crystal & system & functional & remark & result \\
\hline
Al(N(CH₃)₂)Cl₂* → AlCl₂* + N(CH₃)₂* on the Al-terminated NiAl(100) surface & - & rev-vdW-DF2 & this method missed its lab check & forward barrier E_a,fwd, referenced to the adsorbed reactant 0.87 eV; apparent activation energy relative to the gas-phase reactant -2.21 eV \\
the reaction CH3N(CH2)CH2* → CH3NCH2* + CH2* on Al/Cu-terminated θ-CuAl2(101) & - & r2SCAN+rVV10//rev-vdW-DF2 & the same calculation in rev-vdW-DF2 missed its lab check & forward barrier E_a,fwd, referenced to the adsorbed reactant 1.05 eV \\
CC(O)CHC(O)O* dissociation into OC(O)CHCO* and C* on Pt(111) & - & RPBE//rev-vdW-DF2 & - & forward barrier E_a,fwd, referenced to the adsorbed reactant 0.51 eV \\
SiH₃N(CH₃)₂(ads) → SiH₂N(CH₃)₂(ads) + H(ads) over Cp-precovered (1.9 per nm²) Co/Si-terminated CoSi(100) & 1.56 nm² cell & optB88-vdW//rev-vdW-DF2 & the same calculation in rev-vdW-DF2 missed its lab check on clean surfaces' barriers; it may split as it lands & forward barrier E_a,fwd, referenced to the adsorbed reactant 0.06 eV \\